DFT results

Crystal  Symmetry  Method  Result
MnFeCoAs  No. 141  PBE, unrelaxed  mean altermagnetic splitting in PBE 0.045 eV; largest altermagnetic splitting in PBE 0.42 eV; spin polarisation of a current along its best direction in PBE 26 %; largest site moment in PBE 3.25 μB
MnMoN  I41md  PBE, unrelaxed  mean altermagnetic splitting in PBE 0.135 eV; largest altermagnetic splitting in PBE 0.88 eV; spin polarisation of a current along its best direction in PBE 13 %; largest site moment in PBE 2.71 μB
CuHgO₂  No. 88  PBE, unrelaxed  mean altermagnetic splitting in PBE 0.082 eV; largest altermagnetic splitting in PBE 0.34 eV; largest site moment in PBE 0.45 μB
KCu₂ClF₅  No. 9  PBE, unrelaxed  mean altermagnetic splitting in PBE 0.039 eV; largest altermagnetic splitting in PBE 0.17 eV; spin polarisation of a current along its best direction in PBE 32 %; largest site moment in PBE 0.69 μB
Sc₂MnFeSi₂  No. 26  PBE, unrelaxed  mean altermagnetic splitting in PBE 0.038 eV; largest altermagnetic splitting in PBE 0.23 eV; spin polarisation of a current along its best direction in PBE 39 %; largest site moment in PBE 2.55 μB
NiFeO(AsO₄)  No. 15  PBE, unrelaxed  mean altermagnetic splitting in PBE 0.054 eV; largest altermagnetic splitting in PBE 0.31 eV; largest site moment in PBE 3.59 μB
rutile-type PdF2  P42/mnm  PBE, unrelaxed  mean altermagnetic splitting in PBE 0.081 eV; largest altermagnetic splitting in PBE 0.48 eV; largest site moment in PBE 1.10 μB
Co₂FeInSe₄  No. 24  PBE, unrelaxed  mean altermagnetic splitting in PBE 0.050 eV; largest altermagnetic splitting in PBE 0.29 eV; spin polarisation of a current along its best direction in PBE 15 %; largest site moment in PBE 2.86 μB
V3O4  I41md  PBE, unrelaxed  mean altermagnetic splitting in PBE 0.047 eV; largest altermagnetic splitting in PBE 0.39 eV; largest site moment in PBE 1.59 μB
Co₂(PO₄)F  No. 141  PBE, unrelaxed  mean altermagnetic splitting in PBE 0.079 eV; largest altermagnetic splitting in PBE 0.49 eV; largest site moment in PBE 2.49 μB
V3NF5  Pmn21  PBE, unrelaxed  mean altermagnetic splitting in PBE 0.039 eV; largest altermagnetic splitting in PBE 0.16 eV; largest site moment in PBE 1.72 μB